Simulation summary

When the recoil ejection of H2O from the surface of (101) surface of α-cristobalite SiO2 bearing 4.9 single silanols per nm², with 1.2 HF per nm² added (kick along the outward normal to the group H2O as a whole, which has no covalent bonds to the surface and whose H lies 0.12 Å below the highest atom, 1.63 nm² cell at 0 K) is calculated with HSE06 on r²SCAN geometries (remark: not checked against measurements), the energy required to fully detach neutral H2O without re-optimisation of either fragment is 0.78 eV. We ran r²SCAN+rVV10 on r²SCAN geometries on the recoil ejection of HfCl from the surface of initially bare amorphous HfO2, then modified (O replaced by 2 Cl: 2.5 per nm²) (kick along the outward normal to the group HfCl as a whole with ligands that it shared with its neighbours, which has 3 Hf-O, 3 Hf-Cl and 1 Cl-Hf bonds to the surface and whose Hf lies 3.63 Å below the highest atom, 1.19 nm² cell at 0 K) (remark: not checked against measurements; a learned potential made the glass) and found that its energy required to fully detach neutral HfCl without re-optimisation of either fragment is 19.80 eV. We ran RPBE on r²SCAN geometries on the recoil ejection of SiF from the surface of chlorine-terminated silicon (111) surface (one Cl per topmost atom) after replacing 2.6 chlorine atoms per square nanometer with fluorine (kick along the outward normal to the group SiF as a whole, which has 3 Si-Si bonds to the surface and whose Si lies 2.06 Å below the highest atom, 1.15 nm² cell at 0 K) (remark: the same calculation in r2SCAN missed its lab check on differences between elements' cohesive energies) and found that its energy required to fully detach neutral SiF without re-optimisation of either fragment is 5.24 eV. When the recoil ejection of O from the surface of initially bare Ge(100), with buckled dimers (p(2×2)), then modified (added O: 0.8 per nm²) (kick along the outward normal to the O atom, which has 2 O-Ge bonds to the surface and is outermost, 1.28 nm² cell at 0 K) is calculated with PBEsol on r²SCAN geometries (remark: the same calculation in r2SCAN missed its lab check on differences between elements' cohesive energies), the unrelaxed binding energy of O (cost of removal as a neutral atom, all atoms fixed) is 6.55 eV.